Computed values

monoclinic HfO2 (P2_1/c, no. 14), fluorine on the oxygen site (F(O)), in its lowest form at each charge by HSE06 (remark: the supercell may bias an open shell's anisotropy; not checked against measurements) → change in defect formation energy at -1.5% volumetric strain under hydrostatic deformation, charge state 0 46 meV, change in defect formation energy at +1.5% volumetric strain under hydrostatic deformation, charge state 0 -42 meV, formation energy at -2% (001) biaxial strain relative to the unstrained crystal, q = 0 28 meV, formation energy at +2% (001) biaxial strain relative to the unstrained crystal, q = 0 -76 meV, change in defect formation energy at -1% strain under uniaxial stress along [100], charge state 0 33 meV, change in defect formation energy at +1% strain under uniaxial stress along [100], charge state 0 -33 meV
4H-SiC (P63mc), N on C's site next to interstitial F, in its lowest form at each charge by HSE06 (remark: the pair may not be bound; not checked against measurements) → variation in defect formation energy with Fermi level at the top of the valence band, charge state +2, isotropic volume change of -1.5% 156 meV, variation in defect formation energy with Fermi level at the top of the valence band, charge state +2, isotropic volume change of +1.5% -151 meV, formation enthalpy change of the defect in charge state +2 with -2% equibiaxial strain in the (001) plane, Fermi energy at the valence-band edge 189 meV, formation enthalpy change of the defect in charge state +2 with +2% equibiaxial strain in the (001) plane, Fermi energy at the valence-band edge 141 meV, formation energy at -1% strain under [100] uniaxial stress relative to the unstrained crystal, charge state +2, energetically most favourable orientation, Fermi level at the valence band maximum 138 meV, formation energy at +1% strain under [100] uniaxial stress relative to the unstrained crystal, charge state +2, energetically most favourable orientation, Fermi level at the valence band maximum 62 meV